Calculated properties

When a superlattice built from repeated rutile TiO₂/GeO₂ (110) bilayers (alternating 3 and 1 cation planes, zero stress) is calculated with DFT (PBEsol) (remark: not checked against measurements), the formation energy from 0.75 rutile TiO₂ and 0.25 rutile GeO₂ is 16.5 meV per formula unit.